Computed values

## tetragonal scheelite BiO₄V, (001) surface, 5.8 Å slab
DFT (PBEsol) results
surface energy: 0.38 J/m²

## 1T-Se₂Ti in P3̄m1, 2D sheet, 2-layer
SCAN results
work function: 5.47 eV

## ScAlO3 in R3c
DFT (PBE) results
remark: doubtful
electron effective mass: 2.84 electron masses

## In3Al2GaSe4Te2, sheet
DFT (r2SCAN) results
electron affinity: 3.95 eV